VZrS₄, two-dimensional crystal
functional: RPBE
DOS near EF (about ±0.2 eV): 0.555 states/eV per atom
near-EF spin polarization: 97.06 %
largest single-site spin moment (m_max): 1.229 Bohr magnetons

Nb₃Hf₃C₅ (space group Cm), -1% biaxial strain in the (100) plane
functional: MACE-MPA-0 (machine-learned potential)
volume per atom: 13 Å3/atom

Ge₃Si₃N₈ (space group Pm), +1.5% shear strain between [100] and [010]
functional: PBE0@PBE
calculated Eg: 5.5 eV

MoWS₄, two-dimensional crystal
functional: HSE03
calculated minimum direct band gap: 2.194 eV